Simulation summary

polar orthorhombic (Pca21) HfO2 with La on 6.25% of the cation sites and compensating vacancies on 1.56% of the O sites ((001) epitaxial film, +3% biaxial strain, alloy modeled by one Hf30La2O63 SQS) was studied in r2SCAN+rVV10, where its volume/cation equals 35.29 Å3, its avg. polar displacement of anions vs. ideal fluorite lattice sites equals 0.227 Å and its mean of the two in-plane normal stresses (positive in tension) equals 10.1 GPa.
the gas-phase dissociation CF3CH=CHF → CF3 + CHF=CH (parent molecule: (E)-1,3,3,3-tetrafluoropropene) was studied in r2SCAN-D4//ωB97X-D3(BJ) (remark: not checked against measurements), where its BDE at 0 K equals 4.43 eV.
Within r2SCAN+rVV10, the ligand transfer F* + Al(CH3)3 → CH3* + AlF(CH3)2, which hands CH3 to a top Ga atom (originally bonded to 5 F) on GaF3(01-12) at its fivefold site (2.01 nm² cell) (remark: a ligand has nearly transferred in the adsorbed state) is found to have a ZPE correction to E_ads before reaction of 0.02 eV.
A C_N-V_Al pair in w-aluminum nitride (charge -1, spin 1/2, about Cs symmetry, nucleus: Al with 4 N at 1.86 to 1.89 Å, 1.89 Å from the atom with the most spin) was studied in HSE (remark: this charge is never the stable one; the isotropic part lacks core polarization), where its isotropic ²⁷Al HFCC equals -24.6 MHz and its b(²⁷Al) = (A_∥ − A_iso)/2 equals 1.15 MHz.
Within rev-vdW-DF2, the dissociation of adsorbed cyclo[C(CH2CH3)(O)CHCHCHCH] into adsorbed EtCp and adsorbed O on the Ru(0001) surface (remark: this method missed its lab check) is found to have an activation energy from the adsorbed reactant of 0.12 eV.
MoF6 adsorbed on clean Mo(110) surface (supercell area of 1.12 nm²) was studied in rev-vdW-DF2//r2SCAN+rVV10 (remark: this method missed its lab check on desorption), where its molecular adsorption energy, E(surface + molecule) − E(surface) − E(molecule) equals -2.59 eV.
SiCl3OC(CH3)(CHC(CH3)(O)) adsorbed on Ru/Si-terminated CsCl-type RuSi(110) was studied in optB88-vdW//rev-vdW-DF2 (remark: the same calculation in rev-vdW-DF2 missed its lab check on binding energies; a lower, chelated state may have been missed), where its adsorption free energy in the harmonic approximation at 200 °C and 10 Pa equals 0.21 eV, its adsorption free energy in the harmonic approximation at 300 °C and 10 Pa equals 0.53 eV and its adsorption free energy in the harmonic approximation at 400 °C and 10 Pa equals 0.85 eV.
Within scalar-relativistic PBE0, an isolated neutral Si–Au atom pair (lowest electronic state found, head-on collision, vs. center-of-mass energy) (remark: not checked against measurements) is found to have an apsis of the collision at 1 eV of 1.725 Å, an apsis of the collision at 3 eV of 1.653 Å, an apsis of the collision at 10 eV of 1.501 Å, an apsis of the collision at 30 eV of 1.300 Å, an apsis of the collision at 100 eV of 1.049 Å and an apsis of the collision at 300 eV of 0.817 Å.